formula & symmetry & method & formation energy [eV/atom] & lab value \\
\hline
cubic Cs2B6H6 & Fm-3m & r2SCAN & -0.37 & - \\
orthorhombic Ba2GeS4 & Pnma & r²SCAN+rVV10 & -1.72 & - \\
YFe4Si2 & Pnnm & r2SCAN & -0.39 & - \\
monoclinic Li2CaI4 & C2/m & r²SCAN+rVV10 & -1.55 & - \\
tetragonal TiAu4 & I4/m & r2SCAN & -0.31 & - \\
tetragonal Ni6InPb & P4/mmm & r2SCAN & 0.07 & - \\
orthorhombic ordered Cs0.6Li0.4Cl & Imm2 & r²SCAN+rVV10 & -2.26 & - \\
spinel CoFe2O4 & Fd-3m & HSE06 & -1.71 & formation enthalpy = -1088.7 kJ/mol, or -1.6119 eV/atom (cubic, 298 K) \\
AlCrSbO6 & P42nm & HSE06 & -2.05 & - \\
monoclinic ScSb5O9 & Cm & r²SCAN+rVV10 & -1.72 & - \\
CsCl-type MnNi & - & r2SCAN & -0.29 & - \\
trigonal Ba3Si6O12N2 & P-3 & r2SCAN & -2.93 & - \\
elpasolite Cs2NaScF6 & - & r2SCAN & -3.59 & - \\
tetragonal Zr2CoCuSn2 & I-42d & r2SCAN & -0.53 & - \\
tetragonal Sr3Ta2O7 & I4/mmm & r2SCAN & -3.10 & - \\
hexagonal Zr5Ru19P12 & P-62m & r2SCAN & -0.89 & - \\